Computed values

An In atom (bonded to 5 O; 2.87 Å from the defect) at an O vacancy (charge 0; the missing O was bonded to 3 In and 1 Zn; nearest metals In at 2.1 Å, In at 2.1 Å, Zn at 2.6 Å, In at 2.9 Å and Zn at 3.7 Å) in In-Ga-Zn oxide (amorphous, 10:1:1 metal atomic ratio) was studied in r2SCAN (remark: not checked against measurements; a learned potential made the glass; with the core hole its sign may differ), where its ΔE_B(In 1s, initial state) with respect to the pristine-film In average equals 0.05 eV and its In 1s binding energy shift without final-state effects, relative to the same atom in the absence of the defect equals -0.12 eV.
An In atom (bonded to 5 O; 3.65 Å from the defect) at interstitial H (charge -1; as a hydroxyl; nearest metals In at 2.7 Å, Zn at 2.7 Å, Ga at 2.8 Å, Zn at 2.8 Å and Zn at 3.3 Å) in amorphous In-Ga-Zn oxide (In:Ga:Zn = 5:1:6) was studied in r2SCAN (remark: not checked against measurements; a learned potential made the glass; it may ionize in a larger cell; metals trap two of the electrons, and in HSE06 such forms are almost never as stable as charge +1; without the cell's charged background, about 0.2 eV higher per unit of positive charge; with the core hole its sign may differ), where its ΔE_B(In 1s, initial state) with respect to the pristine-film In average equals -0.16 eV and its In 1s binding energy shift without final-state effects, relative to the same atom in the absence of the defect equals 0.15 eV.
Within r2SCAN, an In atom (bonded to 6 O; 3.99 Å from the defect) at an O vacancy holding one H (charge +1; as H on metal; the missing O was bonded to 4 Zn; nearest metals Zn at 1.8 Å, Zn at 1.8 Å, Zn at 2.0 Å, Zn at 2.4 Å and Zn at 3.1 Å) in amorphous oxide of In and Zn in the atomic ratio 1:2 (remark: not checked against measurements; a learned potential made the glass; without the cell's charged background, about 0.2 eV higher per unit of positive charge; with the core hole its sign may differ) is found to have a ΔE_B(In 1s, initial state) with respect to the pristine-film In average of 0.32 eV and an In 1s binding energy shift without final-state effects, relative to the same atom in the absence of the defect of 0.06 eV.
Within r2SCAN, an In atom (with a share of the trapped electrons; neighbours O at 2.12, 2.19, 2.32 and 2.59 Å; nearest metal Ga at 2.76 Å; 2.91 Å from the defect) at interstitial H (charge -1; as a hydroxyl; nearest metals In at 2.6 Å, In at 2.7 Å, In at 2.7 Å, In at 2.8 Å and In at 2.9 Å) in In-Ga-Zn oxide (amorphous, 2:3:1 metal atomic ratio) (remark: not checked against measurements; a learned potential made the glass; it may ionize in a larger cell; metals trap two of the electrons, and in HSE06 such forms are almost never as stable as charge +1; includes a lasting rearrangement of the glass; without the cell's charged background, about 0.2 eV higher per unit of positive charge; with the core hole its sign may differ) is found to have a ΔE_B(In 1s, initial state) with respect to the pristine-film In average of 0.00 eV and an In 1s binding energy shift without final-state effects, relative to the same atom in the absence of the defect of -0.01 eV.
Within r2SCAN, an In atom (bonded to 5 O; 3.28 Å from the defect) at an O vacancy (charge 0; the missing O was bonded to 2 In, 1 Ga and 1 Zn; nearest metals Zn at 1.7 Å, In at 2.1 Å, In at 2.1 Å, Ga at 2.5 Å and In at 3.3 Å) in In-Ga-Zn oxide (amorphous, 1:2:1 metal atomic ratio) (remark: not checked against measurements; a learned potential made the glass; with the core hole its sign may differ) is found to have a ΔE_B(In 1s, initial state) with respect to the pristine-film In average of 0.20 eV and an In 1s binding energy shift without final-state effects, relative to the same atom in the absence of the defect of 0.06 eV.
Within r2SCAN, an In atom (bonded to 6 O; 3.62 Å from the defect) at interstitial H (charge -1; as H on metal; nearest metals In at 1.8 Å, In at 3.1 Å, In at 3.4 Å, In at 3.5 Å and In at 3.5 Å) in In-Ga-Zn oxide (amorphous, 4:1:1 metal atomic ratio) (remark: not checked against measurements; a learned potential made the glass; usually not the lowest form at this charge; without the cell's charged background, about 0.2 eV higher per unit of positive charge; with the core hole its sign may differ) is found to have a ΔE_B(In 1s, initial state) with respect to the pristine-film In average of 0.11 eV and an In 1s binding energy shift without final-state effects, relative to the same atom in the absence of the defect of 0.00 eV.
An In atom (bonded to 6 O; to 5 O without the defect; 3.70 Å from the defect) at an O vacancy holding one H (charge +1; as H on metal; the missing O was bonded to 4 In and 1 Zn; nearest metals Zn at 2.1 Å, In at 2.3 Å, In at 2.3 Å, In at 2.5 Å and In at 2.7 Å) in amorphous oxide of In and Zn in the atomic ratio 2:1 was studied in r2SCAN (remark: not checked against measurements; a learned potential made the glass; without the cell's charged background, about 0.2 eV higher per unit of positive charge; with the core hole its sign may differ), where its ΔE_B(In 1s, initial state) with respect to the pristine-film In average equals 0.04 eV and its In 1s binding energy shift without final-state effects, relative to the same atom in the absence of the defect equals -0.05 eV.
An In atom (bonded to 6 O; 2.78 Å from the defect) at interstitial H (charge -1; as a hydroxyl; nearest metals In at 2.8 Å, In at 2.9 Å, Ga at 2.9 Å, In at 3.0 Å and In at 3.1 Å) in amorphous oxide of In and Ga in the atomic ratio 2:1 was studied in r2SCAN (remark: not checked against measurements; a learned potential made the glass; metals trap two of the electrons, and in HSE06 such forms are almost never as stable as charge +1; includes a lasting rearrangement of the glass; without the cell's charged background, about 0.2 eV higher per unit of positive charge; with the core hole its sign may differ), where its ΔE_B(In 1s, initial state) with respect to the pristine-film In average equals 0.53 eV and its In 1s binding energy shift without final-state effects, relative to the same atom in the absence of the defect equals 0.02 eV.